crystal, symmetry, system, method, remark, result
Cd3Zn2Se2Te3, "R3m, #160", -, r2SCAN meta-GGA, -, length of lattice vector a 4.388 Å; cell parameter along the c axis 53.86 Å; mass density 5.595 g cm⁻³; mean NN distance 2.630 Å
CuCrSe2, R3m, at 10 GPa, r2SCAN meta-GGA, without LO-TO splitting, maximum zone-center phonon frequency (no LO-TO splitting) 326 1/cm
Ca2PtAu, "P4/mmm, #123", -, r2SCAN meta-GGA, -, ρ_0λ along c 14.47 10⁻¹⁶ Ω m²
In5P3AsSb, "R3m, #160", -, DFT (PBEsol), doubtful, lattice thermal conductivity (κ_xx + κ_yy + κ_zz)/3 at room temperature 8.869 W/(m·K); c-axis phonon thermal conductivity κ_ph at room temperature 5.734 W/(m·K); average κ_L at room temperature (isotopically pure) 8.893 W/(m·K)